{"compound": "HfO2", "space_group": "Pca21", "system": "Mg on Hf's site next to interstitial H, charge 0, spin 1/2, about C1 symmetry, nucleus: Mg with 7 O at 2.05 to 2.41 Å and 1 H at 2.16 Å, part of the defect, 2.1 Å from the atom with the most spin", "method": "DD-PBE0 on HSE06 geometries", "remark": "this charge is never the stable one; the electron may be partly the host's own", "e²qQ/h for ²⁵Mg [MHz]": 7.18, "spin-up minus spin-down electron count in the atom's Voronoi cell [electrons]": -0.005}